Calculated properties

At the rev-vdW-DF2 level, the elementary step (CH₃)₃CNH₂* + O* → CH₃C(CH₂)(CH₃)NH₂* + OH* on Ru(0001) shows a C-H distance in the transition state (breaking bond) of 1.44 Å, a H-O distance in the transition state (forming bond) of 1.22 Å, a magnitude of the transition state's imaginary frequency (rigid slab) of 1422 cm-1, a net Bader charge on the adsorbate in the transition state of -0.72 e and a zero-point correction to the forward barrier of -0.17 eV.